With vdW-DF2, we obtain for HfPtNi4 in F-43m (+1.12% shear strain between [001] and [110]) a DOS within ~0.2 eV of EF of 0.978 states/eV per atom.